First-principles data

Calculations on hexagonal HfRuN2 (space group P-6m2) with PBE yield a density of electronic states g(E) within roughly 0.2 eV on either side of the Fermi level of 0.716 states/eV per atom and a mean magnitude of the group velocity on the Fermi surface of 2.681 10⁵ m/s.

Calculations on Ag2Ga (space group P-62m) (+1% biaxial strain in the (0001) plane, other dimensions held) with WC (remark: doubtful) yield a density of electronic states g(E) within roughly 0.2 eV on either side of the Fermi level of 0.298 states/eV per atom.